Simulation summary

Al<sub>2</sub>AsP (space group R3m), (11-20) biaxial strain, ε<sub>∥</sub> = +1.5%, ε<sub>⊥</sub> = 0 by GGA-PBEsol -> energy difference ΔE with respect to the unstrained lattice 5.503 meV/atom, mean in-plane stress (negative in compression) 2.699 GPa
Ti4C3 (space group R3m), -1% uniaxial strain along [0001] by MEAM (force field) (remark: doubtful: it relaxed to a cell whose proportions differ from the given one's by over 8%) -> energy difference ΔE with respect to the unstrained lattice 1.147 meV/atom, applied uniaxial stress (σ > 0 for tension) -3.043 GPa
AgAuSn (space group I4/mmm), uniaxial strain ε = +3% along [110] by GGA-PBEsol (remark: doubtful) -> energy difference ΔE with respect to the unstrained lattice 5.744 meV/atom
GeSe<sub>2</sub>Sn (space group R-3m), (11-20) biaxial strain, ε = +3% by PET-OMat-S (machine-learned potential) -> energy difference ΔE with respect to the unstrained lattice 12.84 meV/atom, mean in-plane stress (negative in compression) 2.625 GPa